Compound; Space group; Case; Method; Result
trigonal Hf3ZrO2Te2; P3m1; on the lattice of Hf3ZrC2Te2; r2SCAN meta-GGA; "C33 239.6 GPa; C44 36.96 GPa; νH 0.360; speed of sound (longitudinal, polycrystalline) 4.023 km s⁻¹; isotropic aggregate VS 1.880 km s⁻¹; Debye temperature from elastic constants 241.7 K"
hexagonal LaTlSeTe; P-6m2; on the lattice of YTlSeTe; r2SCAN meta-GGA; "C33 80.91 GPa; C44 28.47 GPa; νH 0.312; speed of sound (longitudinal, polycrystalline) 3.310 km s⁻¹; isotropic aggregate VS 1.730 km s⁻¹; Debye temperature from elastic constants 181.6 K"
tetragonal Mg3TaAu4 intermetallic; P4/mmm; on the lattice of Mg3HfAu4; r2SCAN meta-GGA; "C33 121.3 GPa; C44 61.05 GPa; νH 0.331; speed of sound (longitudinal, polycrystalline) 3.408 km s⁻¹; isotropic aggregate VS 1.714 km s⁻¹; Debye temperature from elastic constants 218.4 K"
Ca3Cu2Cd2P4; P-3m1; -; r2SCAN meta-GGA; "C33 101.8 GPa; C44 40.98 GPa; νH 0.228; speed of sound (longitudinal, polycrystalline) 5.438 km s⁻¹; isotropic aggregate VS 3.227 km s⁻¹; Debye temperature from elastic constants 391.0 K"
trigonal Cd5MgSe4Te2; P3m1; -; SOGGA; "C33 73.50 GPa; C44 11.91 GPa; νH 0.369; speed of sound (longitudinal, polycrystalline) 3.493 km s⁻¹; isotropic aggregate VS 1.589 km s⁻¹; Debye temperature from elastic constants 172.6 K"
CdRuNi2C; P4/mmm; -; DFT (PBEsol); "C33 507.9 GPa; C44 86.71 GPa; νH 0.307; speed of sound (longitudinal, polycrystalline) 6.127 km s⁻¹; isotropic aggregate VS 3.236 km s⁻¹; Debye temperature from elastic constants 472.8 K"
tetragonal Rb2CdGeTe4; I-42m; -; DFT (PBEsol); "C33 47.45 GPa; C44 5.54 GPa; νH 0.300; speed of sound (longitudinal, polycrystalline) 2.362 km s⁻¹; isotropic aggregate VS 1.262 km s⁻¹; Debye temperature from elastic constants 129.5 K"
tetragonal iron aluminum germanide (FeAlGe); P4/nmm; -; HSE06 hybrid DFT; "C33 320.3 GPa; C44 67.45 GPa; νH 0.245; speed of sound (longitudinal, polycrystalline) 6.646 km s⁻¹; isotropic aggregate VS 3.861 km s⁻¹; Debye temperature from elastic constants 529.8 K"
ScTa2Ga4; I4/mmm; -; HSEsol; "C33 304.6 GPa; C44 78.27 GPa; νH 0.247; speed of sound (longitudinal, polycrystalline) 5.218 km s⁻¹; isotropic aggregate VS 3.023 km s⁻¹; Debye temperature from elastic constants 390.1 K"
Ta3Ge; I-4; on the lattice of Ta3Si; r2SCAN meta-GGA; "C33 403.8 GPa; C44 73.32 GPa; νH 0.339; speed of sound (longitudinal, polycrystalline) 4.791 km s⁻¹; isotropic aggregate VS 2.365 km s⁻¹; Debye temperature from elastic constants 308.6 K"
tetragonal copper tin antimonide (CuSnSb2); I-42d; -; DFT (PBEsol); "C33 63.45 GPa; C44 10.42 GPa; νH 0.429"
tetragonal hafnium manganese phosphide (HfMn2P2); I4/mmm; -; DFT (PBEsol); "C33 358.2 GPa; C44 112.4 GPa; νH 0.293; speed of sound (longitudinal, polycrystalline) 6.333 km s⁻¹; isotropic aggregate VS 3.429 km s⁻¹; Debye temperature from elastic constants 487.7 K"